Calculated properties

MnFeNi4 (C2/m) by r2SCAN meta-GGA -> net spin moment 1.5 μB per atom
RbLiSe (P4/nmm) by r2SCAN+rVV10 -> electron DOS effective mass 0.29 m0, N_C (300 K) 3.9e+18 cm^-3, energy offset of the second conduction band from the first 0.62 eV, effective hole mass 1.4 m0, valence band DOS mass 2.8 m0, effective DOS N_v (T = 300 K) 1.2e+20 cm^-3